Computed values

Crystal; Case; Theory; Remark; Core-level Ir 4f7/2 binding energy (from the Fermi level, calibrated to one measured line) [eV]; Core-level Ir 4f7/2 binding-energy shift (relative to the substrate's own line) [eV]
bare Ir(111) surface; "surface Ir atom (bonded to 9 Ir, and to 2 C of the adsorbate; level with the adsorbate-free surface's top heavy atom; one of 3 alike) beside reacted Ru(EtCp)2 (split into C14H17Ru (on Ir) and H (on Ir)), surface coverage 0.98 nm⁻²"; PBEsol ΔSCF on r2SCAN+rVV10 geometries; "its lab check passed, but had no case like this; other products may be lower"; 60.64; -0.17